Calculated properties

Within HSE06 (VASP, unrelaxed), In for Si in plane 1 (site 1, with 1 Ti and 4 Si as neighbours) at a contact of amorphous Ti0.50Si0.50 on Si, wide sample 10 is found to have a segregation energy from the bulk of -0.852 eV and a shift of the electron barrier of 0.0946 eV.
the Ga-doped a-Ti0.50(Si,Ge)0.50/Si0.5Ge0.5 contact (wide sample 10, dopant on Si site 1 in plane 1, coordination: 3 Ge + 1 Si) was studied in HSE06 + SOC, where its segregation energy from the bulk equals -0.58 eV and its shift of the electron barrier equals 0.0984 eV.
Within r2SCAN (VASP, relaxed), the Ge-site Se impurity in the amorphous overlayer of the Ti0.50(Si,Ge)0.50/Si0.5Ge0.5 contact (wide sample #10, site #5, neighbors Ti ×3, Ge ×1, Si ×1) is found to have a segregation energy from the bulk of -2.80 eV, a shift of the electron barrier of -0.0355 eV and a volume added by the dopant of -0.159 Å³.
P for Si in plane 5 (site 3, with 1 Ge and 3 Si as neighbours) at a contact of amorphous Ti0.50(Si,Ge)0.50 on Si0.5Ge0.5, wide sample 3 was studied in r2SCAN (VASP, relaxed), where its segregation energy from the bulk equals -0.686 eV, its shift of the electron barrier equals -0.390 eV and its volume added by the dopant equals -0.134 Å³.
Within PET-MAD (a learned potential, unrelaxed), Se for Si in the film (site 10, with 7 Ti and 2 Si as neighbours) at a contact of amorphous Ti0.50Si0.50 on Si, sample 8 is found to have a segregation energy from the bulk of -1.15 eV.
Within PET-MAD (a learned potential, unrelaxed), sulfur incorporated in the film on the silicon site surrounded by 5 titanium and 2 silicon atoms (site 3) in sample 3 of silicon contacted with amorphous Ti0.50Si0.50 is found to have a segregation energy from the bulk of -2.14 eV.
P for Si in the film (site 2, with 5 Ti and 2 Si as neighbours) at a contact of amorphous Ti0.50Si0.50 on Si, sample 23 was studied in HSE06 + SOC, where its segregation energy from the bulk equals -1.39 eV and its shift of the electron barrier equals 0.0804 eV.
Within r2SCAN (VASP, relaxed), sample 11 of the a-Ti0.50(Si,Ge)0.50/Si0.5Ge0.5 contact stack with As-for-Ge substitution in the amorphous layer (site 3, local environment: 1 Ti, 3 Ge) is found to have a segregation energy from the bulk of -1.24 eV, a shift of the electron barrier of -0.0276 eV and a volume added by the dopant of 4.18 Å³.
Within PET-MAD (a learned potential, unrelaxed), the B impurity with 2 titanium and 4 silicon neighbours in a cavity of the amorphous Ti0.50Si0.50 overlayer contacting the Si substrate (site 1 of wide sample 8) is found to have a segregation energy from the bulk of 0.255 eV.
Within r2SCAN (VASP, relaxed), the carbon dopant occupying void site 2, next to 1 Ti, in the amorphous Ti0.50Si0.50 layer of a contact to silicon (sample 4) is found to have a segregation energy from the bulk of -1.01 eV, a shift of the electron barrier of 0.189 eV and a volume added by the dopant of 11.9 Å³.
gallium incorporated in the film on the silicon site surrounded by 7 titanium and 2 silicon atoms (site 8) in sample 15 of silicon contacted with amorphous Ti0.50Si0.50 was studied in PET-MAD (a learned potential, unrelaxed), where its segregation energy from the bulk equals 0.283 eV.
Within r2SCAN (VASP, relaxed, spin orbit: False), the Sb-for-Si substitution in layer 2 of a-Ti0.50Si0.50/Si interface sample 14 (site 3, NN: 2 Ti + 4 Si) is found to have a segregation energy from the bulk of -0.986 eV, a shift of the electron barrier of -0.0392 eV and a volume added by the dopant of 11.3 Å³.
S for Ge in plane 1 (site 3, with 4 Ti, 1 Ge and 1 Si as neighbours) at a contact of amorphous Ti0.62(Si,Ge)0.38 on Si0.5Ge0.5, sample 4 was studied in r2SCAN (VASP, relaxed), where its segregation energy from the bulk equals -2.82 eV, its shift of the electron barrier equals -0.0225 eV and its volume added by the dopant equals 5.12 Å³.
Within r2SCAN (VASP, relaxed), sample 17 of the Si0.5Ge0.5/amorphous Ti0.50(Si,Ge)0.50 junction with Si replaced by C at site 1 of plane 1 (neighbour shell of 1 Ti, 1 Ge and 3 Si) is found to have a segregation energy from the bulk of -0.474 eV, a shift of the electron barrier of 0.218 eV and a volume added by the dopant of -16.4 Å³.
Within r2SCAN (VASP, unrelaxed), B for Si in the film (site 2, with 2 Ti, 3 Ge and 2 Si as neighbours) at a contact of amorphous Ti0.50(Si,Ge)0.50 on Si0.5Ge0.5, sample 1 is found to have a segregation energy from the bulk of -0.799 eV and a shift of the electron barrier of 0.0673 eV.
B for Si in plane 3 (site 4, with 4 Si as neighbours) at a contact of amorphous Zr0.50Si0.50 on Si, sample 1 was studied in r2SCAN (VASP, relaxed), where its segregation energy from the bulk equals -0.0308 eV, its shift of the electron barrier equals 0.500 eV and its volume added by the dopant equals -12.2 Å³.